- Mo((CH3)3CN)2(N(CH3)2)2 adsorbed on Si-terminated tetragonal MoSi2(112) precovered with 3.6 I per nm², cell cross-section 1.65 nm^2: rev-vdW-DF2 shortest bond from adsorbate N to surface Si 1.88 Å, longest C-C bond length within the adsorbate 1.54 Å, longest Mo-N bond length within the adsorbate 2.27 Å, longest C-N bond length within the adsorbate 1.49 Å